Simulation summary

Calculations on Ta single atom on pristine 1T-phase PtS2 monolayer, free-standing (adsorbed state, relaxed) with r²SCAN+rVV10 (remark: the spin state depends on the k-mesh) yield a Hirshfeld spin population of Ta, N↑ − N↓ of 0.14 Bohr magnetons and a total magnetic moment of 1 Bohr magnetons. With r²SCAN+rVV10, we obtain for single Ta atom on Se-deficient freestanding monolayer 1T-HfSe2, one Se atom removed from the top surface (at the transition state for crossing the sheet) (remark: the spin state depends on the k-mesh) a Hirshfeld spin population of Ta, N↑ − N↓ of 1.01 Bohr magnetons and a total magnetic moment of 1 Bohr magnetons.